Calculated properties

Crystal & System & Functional & Remark & O K-edge absorption onset at a cross section of 0.25 Mb [eV] & O K-edge XAS centroid (528–548 eV) [eV] & O K-edge NEXAFS peak position (1st of 3) [eV] & O K-edge photoabsorption peak location (no. 2 of 3) [eV] & hν at O K-edge XAS peak 3 of 3 [eV] \\
\hline
non-crystalline In–Ga–Zn oxide with [In]:[Ga]:[Zn] = 1:3:6 & O atom (neighbours Zn at 1.93 Å (which has 4 O), Zn at 1.96 Å (4 O), Zn at 1.99 Å (4 O), Zn at 2.04 Å (4 O)), defect-free, quenched sample 6, 1 eV broadening, energy scale calibrated to ZnO's measured peak & r²SCAN with half a core hole & such values missed their lab check; a learned potential made the glass & 532.36 & 539.12 & 534.7 & 540.1 & 543.1 \\